amorphous SiO2 with 4.1 OH per nm², reaction O-[C8H11O2Si]* + HfCp(NMe2)3 → O-Hf(C5H5)(NMe2)2* + [C8H11O2Si]NMe2 (HfCp(NMe2)3 = (cyclopentadienyl)tris(dimethylamido)hafnium) at a full inhibitor layer of trimethoxy(phenyl)silane (bound by SiPh(OMe)3 + H* → SiC8H11O2* + CH4O; 2.1 per nm²), less one molecule per cell,, 1.45 nm² cell, gas at 10 Pa by transition-state theory on r2SCAN+rVV10 (remark: not checked against measurements; an unconfirmed saddle; one patch of a glass that a learned potential made; the reference layer relaxed to a lower form; the slab has a lower form; with estimated vibrations) -> log10(r_net / s⁻¹) per site at 150 °C, competing reactions neglected -12.5, log10(r_net / s⁻¹) per site at 250 °C, competing reactions neglected -10.7, log10(r_net / s⁻¹) per site at 350 °C, competing reactions neglected -9.5